Simulation summary

Calculations on Ni3RuLa2Si4 [P-4m2] with GGA-PBEsol yield a formation energy per atom of -0.85 eV per atom.

Calculations on a neutral O monovacancy (site 2 of 3) in RuSc2LiO6 [P21/c] (40-atom supercell) with r2SCAN meta-GGA (remark: not the ground state) yield an avg. 1NN radial relaxation around the defect (+ outward, − inward) of 0.226 Å and a maximum host-atom displacement Δr_max of 0.602 Å.

Calculations on a thin (10-10)-oriented layer of GaIn2Mg3Ca3 (with a thickness of about 14 Å, orientation given in the ordered crystal's own axes) with GGA-PBEsol yield an electron work function of 3.21 eV.

With PET-MAD-S 1.6 (machine-learned potential), we obtain for the (001) surface of Mg2Y6C [C2/m] (11.4 Å film) (remark: doubtful) a surface energy σ of 0.95 J/m2.

Calculations on the (101) face of Al2Co3Mo [P4/mmm] (10.5 Å thick film) with BLYP yield an electron work function of 3.48 eV.

With HSE06 hybrid DFT, we obtain for Si-site W in In2Si2O7 [C2/m] (x_W = 16.7%) a calculated widest band gap in the vicinity of the Fermi level of 3.444 eV, a calculated energy gap between occupied and unoccupied states of 0.667 eV, a net spin magnetisation per cell of 2 Bohr magnetons and a max. atomic spin moment ms of 0.913 Bohr magnetons.

With HSE06 hybrid DFT, we obtain for a neutral Pt monovacancy (next to 4 Ag and 8 Pt) in AgPt6Zr [P4/mmm] (32-site supercell, all Δμ = 0 relative to the elemental phases) (remark: doubtful: it includes the strain energy of another functional's geometry) a formation energy E_f of 1.59 eV.

Calculations on S-site As (next to 1 Ag and 3 In) in InAgS2 [Pmn21] (1 in every 16 substituted) with DFT-LDA (remark: doubtful: it includes the strain energy of another functional's geometry) yield a substitution energy E_sub of 0.81 eV.

With r2SCAN meta-GGA, we obtain for Al4Co3Pt [P4/mmm] a cell volume per atom of 12.0 Å³ per atom.

Calculations on a neutral Zr interstitial in Zr2N2O [I4/mmm] (25-atom cell, from the pure elements) with DFT-LDA (remark: doubtful: it includes the strain energy of another functional's geometry) yield a formation energy E_f of 1.15 eV.

With MACE-MPA-0 (machine-learned potential), we obtain for ordered Ba3Hf0.5Zr1.5O7 [Amm2] a cell volume per atom of 16.6 Å³ per atom.

With PET-MAD-S 1.6+D3(BJ) (machine-learned potential), we obtain for LaAt3 [Cmcm] a cell volume per atom of 41.4 Å³ per atom.

Calculations on In3AgAuPdY3 [P3] with HSE06 hybrid DFT yield an electronic DOS in a window of about ±0.4 eV centered on the Fermi energy of 0.367 states/eV per atom.

With r2SCAN meta-GGA, we obtain for a neutral La vacancy in La2Pd2Bi [P4/mbm] (30-atom cell) an electronic DOS in a window of about ±0.4 eV centered on the Fermi energy of 0.570 states/eV per atom.

With r2SCAN meta-GGA, we obtain for Y substituting for Ba in Ba2ZnAl7 [P-4m2] (1 in 8) a unit cell dimension a of 4.497 Å, a cell parameter along the c axis of 11.29 Å, a doped-site bond distance d_avg, averaged over the 16 nearest neighbours of 3.471 Å and a relative change in mean atomic volume of -2.323 %.

With r2SCAN+rVV10, we obtain for the (010) surface of BiVO4 [Pbcn] (5.9 Å film) a surface energy σ of 0.48 J/m2.

With r2SCAN meta-GGA, we obtain for S-site O (3-fold site) in lacunar spinel AlV4S8 [F-43m] (x_O = 3.12%) an electronic DOS in a window of about ±0.4 eV centered on the Fermi energy of 0.308 states/eV per atom, a near-EF spin polarization of 89.94 %, a net spin magnetisation per cell of 28 Bohr magnetons and a max. atomic spin moment ms of 1.694 Bohr magnetons.

Calculations on the (100) face of AgAuZr2 [I4/mmm] (10.6 Å thick film) with HISS yield an electron work function of 3.70 eV.

Calculations on Cu-site Co (site 1 of 2) in BiCu2La3O8 [P4mm] (1 in every 4 substituted) with GGA-PBEsol yield an electronic DOS in a window of about ±0.4 eV centered on the Fermi energy of 0.224 states/eV per atom and a max. atomic spin moment ms of 1.889 Bohr magnetons.

With HSE06 hybrid DFT, we obtain for As-site P (site 3 of 4) in Al3Ga2In2As7 [Cm] (1 in every 14 substituted) a calculated widest band gap in the vicinity of the Fermi level of 1.674 eV and a calculated energy gap between occupied and unoccupied states of 1.674 eV.

With mTASK, we obtain for a thin (100)-oriented layer of Ga2HfY2 (with a thickness of about 14 Å, orientation given in the ordered crystal's own axes) an electron work function of 2.74 eV.

Calculations on ordered SrNi2Mg2.5Zn0.5 [Cmmm] with GGA-PBEsol yield a bulk modulus B0 of 55 GPa.

With r2SCAN+SOC, we obtain for the (100) surface of La2Sb [P4/nmm] (9.2 Å film) an electron work function of 2.87 eV.

With HSE06 hybrid DFT, we obtain for a neutral Pd vacancy (site 2 of 3) in Ba2Pd4AuSb3 [P-4m2] (30-atom cell, from the pure elements) (remark: doubtful: it includes the strain energy of another functional's geometry) a formation energy E_f of 1.50 eV.

Calculations on the (010) face of CdCu2GeS3Se [Cm] (3.9 Å thick film) with DFT-LDA (remark: doubtful: it includes the strain energy of another functional's geometry) yield a surface energy σ of 0.65 J/m2.

With r2SCAN+rVV10, we obtain for the (010) face of W2VGeSi5 [Fmm2] (20.4 Å thick film) an electronic DOS in a window of about ±0.2 eV centered on the Fermi energy of 0.413 states/eV per atom.

Calculations on ordered BiOBr0.5I0.5 [P4mm] with r2SCAN+D3(BJ) yield a cell volume per atom of 22.8 Å³ per atom.

Calculations on InAl2As3 [Cc] with PET-OMat-S (machine-learned potential) yield a formation energy per atom of -0.39 eV per atom.

With PET-OMAD-S (machine-learned potential), we obtain for a neutral Zn-on-Ca antisite in CaZnSbH [P3m1] (36-atom cell, from the pure elements) a formation energy E_f of 3.39 eV.

With DFT-LDA, we obtain for a neutral Se-on-S antisite (site 2 of 2) in Cd6S2SeTe3 [Cm] (36-atom cell, from the pure elements) (remark: doubtful: it includes the strain energy of another functional's geometry) a formation energy E_f of 0.15 eV.

With HSE06+D3, we obtain for AuPS2 [Pm] a cell volume per atom of 23.0 Å³ per atom.

Calculations on Ca2Sr5 [C2/m] with r2SCAN meta-GGA yield a formation energy per atom of 0.01 eV per atom.